SCAN+rVV10 run on orthorhombic SbAsS2F2 [No. 31] finished: m_e* = 0.47 m0
PBEsol run on triclinic MgInAlSe3S [No. 1] finished: m_e* = 0.21 m0
r²SCAN run on CsKPdI3Cl [Pm] finished: m_e* = 0.74 m0
PBEsol run on YInSe2S [Cc] finished: m_e* = 0.29 m0
rVV10 run on rhombohedral CaAgSI [No. 166] finished: m_e* = 0.32 m0
r²SCAN run on monoclinic Ba3Pb2SnS6 [No. 5] finished: m_e* = 0.49 m0
AM05 run on tetragonal Mg2SiTe4 [No. 121] finished: m_e* = 0.67 m0
r²SCAN+D3(BJ) run on tetragonal Mg2ZnCdS4 [No. 82] finished: m_e* = 0.24 m0
r²SCAN run on trigonal Mg2HgZn3Te6 [No. 156] finished: m_e* = 0.11 m0
PBEsol run on tetragonal Sr2Ca2P2S [No. 139] finished: m_e* = 0.33 m0
rev-vdW-DF2 run on monoclinic Pb2Sn2HgSe5 [No. 8] finished: m_e* = 0.18 m0
N12 run on rhombohedral AuTaO3 [No. 167] finished: m_e* = 0.44 m0
vdW-DF3-opt1 run on monoclinic ZrGe2S5Te [No. 8] (remark: doubtful) finished: m_e* = 0.40 m0
BEEF-vdW run on monoclinic Ba2Ga4TeSe7 [No. 6] finished: m_e* = 0.38 m0
r²SCAN run on RbPS2 [Cc] (remark: doubtful) finished: m_e* = 1.68 m0
r²SCAN run on trigonal KSnP [No. 156] (remark: doubtful) finished: m_e* = 0.15 m0
r²SCAN run on rhombohedral SrYInSnO6 [No. 146] finished: m_e* = 0.35 m0
PBEsol run on CsNaCdTe2 [I-4m2] finished: m_e* = 0.15 m0
r²SCAN run on monoclinic La2InS4Cl [No. 12] finished: m_e* = 0.28 m0
TASK run on monoclinic Mg4BiAsN6 [No. 8] finished: m_e* = 0.42 m0
PBEsol run on orthorhombic Sc4GaN5 [No. 71] finished: m_e* = 0.27 m0
WC run on Na4PdPtSe4 [Cm] finished: m_e* = 0.62 m0
r²SCAN run on cubic calcium magnesium silicide [No. 216] finished: m_e* = 0.37 m0
optB86b-vdW run on monoclinic Sr2CN2BrI [No. 8] finished: m_e* = 0.41 m0
PBEsol run on LiCuHgSnS4 [I-4] finished: m_e* = 0.10 m0
r²SCAN-L run on RbLiO2 [P63/mmc] finished: m_e* = 0.49 m0
r²SCAN run on tetragonal Sr2CaBN3 [No. 123] finished: m_e* = 0.32 m0
TM run on monoclinic HfRuI2Br4 [No. 12] (remark: doubtful) finished: m_e* = 0.88 m0
r²SCAN run on YInF6 [Fm-3m] finished: m_e* = 0.67 m0
rVV10 run on monoclinic Mg3ZnCd2Cl6 [No. 12] (remark: doubtful) finished: m_e* = 0.49 m0
HISS run on cubic Ta3VPt4Al4 [No. 215] finished: m_e* = 0.30 m0
TASK run on tetragonal KLiMgTe2 [No. 119] finished: m_e* = 0.37 m0